Calculated properties

## Na₃VS₂Se₂ [Cmm2]
PET-MAD-S 1.6 (machine-learned potential) results
cell volume per atom: 41 Å^3/atom